Computed values

crystal  symmetry  case  functional  remark  result
γ-InSe  R3m  interstitial P  r2SCAN+rVV10 with HSE06 band edges  a lower state may be missing; unreliable, as a larger cell changes the relaxation energy greatly  relaxation energy for hole capture in charge state -1 0.23 eV; average phonon energy ⟨ħω⟩ for hole trapping at a defect of charge -1 14 meV
the reaction CH3C(O)CHCCH2* → CH3CCHCCH2* + O* on Si-terminated PtSi(011) (axes b < a < c)  -  -  optB88-vdW//rev-vdW-DF2  not checked against measurements; the surface itself rearranges  reaction energy for separately adsorbed reactants and products -0.20 eV
reaction CH₂C(a) → CHC(a) + H(a) on Al-terminated γ-TiAl(110)  -  -  rev-vdW-DF2  not checked against measurements  reaction energy for separately adsorbed reactants and products -0.52 eV
otherwise H-passivated Ge(001)-2×1 surface  -  reaction AsH3(g) → AsH2* + H* (dissociative adsorption) at the two atoms of one dimer (bare Ge and bare Ge), 2.56 nm² slab cell  transition-state theory on HSE06-D3(BJ)//r2SCAN+rVV10 with a ωB97M-V cluster correction  r2SCAN+rVV10 missed its lab check on barriers  log rate (base 10, s⁻¹ per free site) with the gas at 1 Torr as the initial state, at 300 °C 0.9; log rate (base 10, s⁻¹ per free site) with the gas at 1 Torr as the initial state, at 400 °C 1.2; log rate (base 10, s⁻¹ per free site) with the gas at 1 Torr as the initial state, at 500 °C 1.4; log10 of the surface reaction rate constant in s⁻¹, starting from the adsorbed state, at 300 °C 4.6; log10 of the surface reaction rate constant in s⁻¹, starting from the adsorbed state, at 400 °C 5.8; log10 of the surface reaction rate constant in s⁻¹, starting from the adsorbed state, at 500 °C 6.6
β-nickel monoaluminide  -  molybdenum dopant on an aluminum site  RPBE  not checked against measurements  relaxation volume ΔV_rel 4.4 Å3; biaxial strain coefficient of the formation energy, (001) plane, tensile strain positive -28 meV/%; dE_f/dε (uniaxial stress ∥ [100], tensile ε > 0) -8 meV/%
the transition state of the gas-phase silylation HfCl4 + Si2H6 → Hf(SiH3)Cl3 + SiH3Cl  -  singlet path  ωB97X-D3(BJ)  -  breaking Hf–Cl bond length 2.62 Å; Mayer bond order of the breaking Hf–Cl bond 0.45; length of the breaking Si–Si bond 2.65 Å; Mayer bond order for the silicon–silicon bond being cleaved 0.51; Hf-Si distance (forming bond) 2.76 Å; forming-bond Hf-Si Mayer BO 0.55
Si-terminated TaSi₂(10-12) with an adlayer of CH  -  simulation cell of 1.53 nm² in the surface plane  rev-vdW-DF2  not checked against measurements  E_form per adsorbate (mean, 0.7 nm⁻², reference states CH₄(g), H₂(g)) 0.72 eV; E_form per adsorbate (mean, 2.0 nm⁻², reference states CH₄(g), H₂(g)) 0.72 eV; E_form per adsorbate (mean, 3.9 nm⁻², reference states CH₄(g), H₂(g)) 0.85 eV; E_form per adsorbate (mean, 5.9 nm⁻², reference states CH₄(g), H₂(g)) 0.99 eV
diamond (carbon)  -  vacancy-mediated indium diffusion on the carbon sublattice, path: the lowest for long-range travel, charge +1  r2SCAN  a rival form or path lies close; this method missed its lab check  E_m(ΔV/V_0 = -1.5%, hydrostatic strain) 11.322 eV; E_m(ΔV/V_0 = +1.5%, hydrostatic strain) 10.696 eV; lowest migration barrier over all orientations under -2% biaxial strain in the (001) plane 11.537 eV; lowest migration barrier over all orientations under +2% biaxial strain in the (001) plane 10.031 eV; activation energy for migration in the most favorable orientation, uniaxially stressed along [110] to -1% strain 10.997 eV; activation energy for migration in the most favorable orientation, uniaxially stressed along [110] to +1% strain 10.538 eV
formation of SiH₃* and an adsorbed hydrogen atom from SiH₄* on silicon-terminated C49-type TiSi₂(021) (Miller indices for a < c < b)  -  -  rev-vdW-DF2  -  Si–H distance in the transition state, breaking bond 1.80 Å; imaginary frequency of the transition state (magnitude, rigid slab) 162 1/cm; Q_ads^TS (Bader, net) -0.38 e; zero-point vibrational energy correction to the forward reaction barrier -0.07 eV
shandite Rh₃S₂Tl₂  -  DFT-r2SCAN optimised crystal structure  r2SCAN with spin–orbit coupling  -  Fermi velocity averaged over the Fermi surface 3.21 ×10⁵ m/s
C dangling bond (three Si back bonds) near the interface of SiO₂ with the polar faces of 4H-SiC  -  0.8 Å into the 4H-SiC from interface 2, the C face, (000-1), of 4H-SiC against SiO2, total charge 0, reaction: C• + H2 → C-H + H  HSE06  one path at one site in one model; this method missed its lab check  E_IS − E(DB⁰) − E(H₂, gas) 0.68 eV; transition-state energy relative to the isolated neutral dangling bond and gas-phase H₂ 0.72 eV; reaction energy for infinitely separated reactants and products 0.08 eV
otherwise H-terminated Si(110)  -  reaction BH3(g) → BH2* + H* (dissociative adsorption) at two bonded surface atoms (bare Ge and bare Ge), 1.25 nm² slab cell  r2SCAN+rVV10  this method missed its lab check on barriers  activation barrier relative to the adsorbed state 0.08 eV; TS energy vs. separated reactants -1.23 eV; backward reaction barrier 0.32 eV